{"formula": "reaction Mo(CH2CHCH2)Cp(CO)2* → Mo(CH2CHCH2)Cp(CO)* + CO* on Mo(110) precovered with 11.4 O per nm²", "case": "slab cell with a surface area of 1.75 nm²", "xc": "harmonic transition-state theory on RPBE//rev-vdW-DF2", "remark": "the layer rearranges into a higher form than its reference, and a lower one may exist; the layer has a lower arrangement that the search missed; only an estimate, as no saddle converged; may be too fast, as any rise to the separated fragments isn't counted; the reactant is unbound in this method, so this means little", "log10(kf/s⁻¹) at 200 °C": -4.4, "log10(kf/s⁻¹) at 300 °C": -1.6, "log10(kf/s⁻¹) at 400 °C": 0.4}
{"formula": "SiH4* → SiH3* + H* on CoSi2(111), Si-terminated, 6.3 CH2CHCH2 nm⁻² precoverage", "case": "slab cell with a surface area of 1.12 nm²", "xc": "harmonic transition-state theory on rev-vdW-DF2", "remark": "this method missed its lab check on clean surfaces' barriers; the surface itself rearranges; the barrier may be too high, as the path starts above the reactants' lowest state; the layer rearranges into a higher form than its reference, and a lower one may exist; the search may have missed a lower arrangement of the layer; the barrier may be too low, as DFT didn't follow the whole path", "log10(kf/s⁻¹) at 200 °C": -12.9, "log10(kf/s⁻¹) at 300 °C": -8.8, "log10(kf/s⁻¹) at 400 °C": -5.8}
{"formula": "decomposition of surface-bound IrH(CO)4 to surface-bound Ir(CO)4 and H on Ir(111) with 5.8 coadsorbed CO per nm²", "case": "slab cell with a surface area of 1.03 nm²", "xc": "harmonic transition-state theory on rev-vdW-DF2", "remark": "this method missed its lab check on clean surfaces' barriers; the layer rearranges into a higher form than its reference, and a lower one may exist; an adsorbed state may be short-lived; it may split as it lands; only an estimate, as no saddle converged; may be too fast, as any rise to the separated fragments isn't counted", "log10(kf/s⁻¹) at 200 °C": 11.8, "log10(kf/s⁻¹) at 300 °C": 12.1, "log10(kf/s⁻¹) at 400 °C": 12.4}
{"formula": "the reaction Rh(C2H4)2(Cp)* + O* → Rh(C2H4)2* + cyclo[CH(O)CHCHCHCH]* on Rh(100)", "xc": "harmonic transition-state theory on optB88-vdW//rev-vdW-DF2", "remark": "the same calculation in rev-vdW-DF2 missed its lab check on barriers; an adsorbate's ring lies on the surface, and has nearly left its metal; the saddle is only one stage's, and another may be higher; DFT didn't follow the whole path", "common logarithm of the rate constant of the forward reaction in s⁻¹ per site, at 200 °C and unit coverages": -1.2, "common logarithm of the rate constant of the forward reaction in s⁻¹ per site, at 300 °C and unit coverages": 1.0, "common logarithm of the rate constant of the forward reaction in s⁻¹ per site, at 400 °C and unit coverages": 2.6}
{"formula": "the reaction Al(CH3CH(CH2)CH3)2* + RuCl4* → Al(CH3CH(CH2)CH3)2Cl* + RuCl3* on Al/Ru-terminated RuAl(110)", "xc": "harmonic transition-state theory on optB88-vdW//rev-vdW-DF2", "remark": "the same calculation in rev-vdW-DF2 missed its lab check on barriers", "common logarithm of the rate constant of the forward reaction in s⁻¹ per site, at 200 °C and unit coverages": 3.7, "common logarithm of the rate constant of the forward reaction in s⁻¹ per site, at 300 °C and unit coverages": 5.2, "common logarithm of the rate constant of the forward reaction in s⁻¹ per site, at 400 °C and unit coverages": 6.3, "log10 of the backward rate constant in site⁻¹ s⁻¹ at 300 °C and unit coverages": 6.6}
{"formula": "surface reaction SiH3N(CH3)2(a) → N(CH3)2(a) + SiH3(a) on (Sc,Si)-terminated ScSi(010) in the c < a < b axis convention", "xc": "harmonic transition-state theory on r2SCAN+rVV10//rev-vdW-DF2", "remark": "the same calculation in rev-vdW-DF2 missed its lab check on barriers; the saddle has no imaginary mode on a rigid slab", "log10(kf/s⁻¹) at 200 °C": 9.6, "log10(kf/s⁻¹) at 300 °C": 10.5, "log10(kf/s⁻¹) at 400 °C": 11.1, "log10 of the backward rate constant in site⁻¹ s⁻¹ at 300 °C and unit coverages": 7.4, "log₁₀ of the surface reaction probability per collision from the gas phase at 300 °C": 0.0}
{"formula": "reaction Ru(CH2CHCHCH2)(PhEt)* + O* → Ru(CH2CHCHCH)(PhEt)* + OH* on Ru(10-11)", "case": "PhEt: ethylbenzene", "xc": "harmonic transition-state theory on r2SCAN+rVV10//rev-vdW-DF2", "remark": "the same calculation in rev-vdW-DF2 missed its lab check on barriers; an adsorbate's ring lies on the surface, and has nearly left its metal", "common logarithm of the rate constant of the forward reaction in s⁻¹ per site, at 200 °C and unit coverages": -3.2, "common logarithm of the rate constant of the forward reaction in s⁻¹ per site, at 300 °C and unit coverages": -0.3, "common logarithm of the rate constant of the forward reaction in s⁻¹ per site, at 400 °C and unit coverages": 1.8}
{"formula": "step CH3NH* → CH3* + NH* on the (001) surface of η2-CuAl (b < c < a) with Al/Cu termination", "xc": "harmonic transition-state theory on optB88-vdW//rev-vdW-DF2", "remark": "the same calculation in rev-vdW-DF2 missed its lab check on barriers", "log10(kf/s⁻¹) at 200 °C": -8.0, "log10(kf/s⁻¹) at 300 °C": -4.1, "log10(kf/s⁻¹) at 400 °C": -1.4, "log10 of the backward rate constant in site⁻¹ s⁻¹ at 300 °C and unit coverages": -7.9}